Task: estimate the PBE0 result for the Vac(O)-N(O) complex in rhombohedral lanthanum aluminium oxide.
Answer: E(3+/2+) - E_VBM 1.61 eV, E(2+/1+) - E_VBM 2.14 eV, E(1+/0) - E_VBM 4.13 eV and E(0/1-) - E_VBM 4.49 eV

Q: What does r2SCAN with HSE06 band edges give for Bᵢ in B₂C₂Mg in Cmce (remark: further charges may be stable)?
A: The E(1-/2-) - E_VBM is 1.75 eV and the E_CBM - E(1-/2-) is 0.14 eV.

Task: estimate the DFT-HSE06 result for Sb(Ge) in Ag₂BeGeSe₄ in I-4.
Answer: E(1+/0) - E_VBM 1.04 eV, E_CBM - E(1+/0) 0.65 eV, E(0/1-) - E_VBM 1.36 eV and E_CBM - E(0/1-) 0.34 eV

Q: What does r2SCAN with HSE06 band edges give for O vacancy in CaV2O6 in C2/m (site 4i at 0.09 0 0.73) (remark: further charges may be stable)?
A: The E(1+/0) - E_VBM is 3.28 eV and the E_CBM - E(1+/0) is 1.22 eV.

Q: What does r2SCAN with HSE06 band edges give for Pm(Nb) in R-diniobium pentoxide (remark: further charges may be stable; 4f levels left out)?
A: The E(0/2-) - E_VBM is 1.62 eV and the E_CBM - E(0/2-) is 2.11 eV.

Task: estimate the r2SCAN with HSE06 band edges result for Vac(H) in HO₈P₂RbZn₂ in P-1.
Answer: E(1+/0) - E_VBM 0.64 eV, E_CBM - E(1+/0) 5.31 eV, E(0/1-) - E_VBM 1.71 eV and E_CBM - E(0/1-) 4.25 eV

Task: estimate the r2SCAN with HSE06 band edges result for Pb(Bi) in BiLuO₃ in C2/c.
Answer: E(1+/0) - E_VBM 1.13 eV, E_CBM - E(1+/0) 2.97 eV, E(0/1-) - E_VBM 1.18 eV and E_CBM - E(0/1-) 2.92 eV

Task: estimate the r2SCAN with HSE06 band edges result for Nᵢ in Ca₄N₄Ti in P-1.
Answer: E(2+/1+) - E_VBM 0.18 eV

Task: estimate the DFT-HSE06 result for Vac(Se) in AuCaSe₃Y in P2₁/m (Wyck. 2e, frac. coords [0.68, 0.25, 0.47]) (remark: further charges may be stable).
Answer: E(2+/0) - E_VBM 0.05 eV and E_CBM - E(2+/0) 0.41 eV

Task: estimate the DFT-HSE06 result for In on Cd's site in Cu2CdSiSe3S in Cm.
Answer: E(1+/0) - E_VBM 1.44 eV, E_CBM - E(1+/0) 0.24 eV, E(0/1-) - E_VBM 1.44 eV and E_CBM - E(0/1-) 0.23 eV

Task: estimate the DFT-HSE06 result for As on Zn's site in α-BaZn2As2 in Pnma (site 4c at 0.05 0.25 0.62).
Answer: E(1+/0) - E_VBM 0.28 eV, E_CBM - E(1+/0) 0.50 eV, E(0/1-) - E_VBM 0.40 eV and E_CBM - E(0/1-) 0.38 eV

Task: estimate the DD-RSH-CAM result for N vacancy in Y5ScN6 in C2/m (site 8j at 0.24 0.34 0.75).
Answer: E(3+/2+) - E_VBM 0.35 eV and E_CBM - E(3+/2+) 0.72 eV

Task: estimate the DFT-HSE06 result for Se vacancy in AgScSe2 in P-3m1 (remark: further charges may be stable).
Answer: E(2+/0) - E_VBM 0.57 eV and E_CBM - E(2+/0) 0.95 eV

Q: What does DD-RSH-CAM give for Ba vacancy in BaSr2MgSi2O8 in P-3m1 (remark: further charges may be stable)?
A: The E(0/1-) - E_VBM is 2.19 eV and the E_CBM - E(0/1-) is 6.36 eV.

Q: What does r2SCAN with HSE06 band edges give for Ni(Zn) in melilite-type Ba₂Ge₂O₇Zn?
A: The E(2+/1+) - E_VBM is 0.11 eV.

Q: What does r2SCAN with HSE06 band edges give for W(Ta) in Ba₂LaO₆Ta in P2₁/c (remark: further charges may be stable)?
A: The E(1+/0) - E_VBM is 4.01 eV, the E_CBM - E(1+/0) is 1.08 eV, the E(0/1-) - E_VBM is 4.43 eV, the E_CBM - E(0/1-) is 0.66 eV, the E(1-/2-) - E_VBM is 4.72 eV and the E_CBM - E(1-/2-) is 0.37 eV.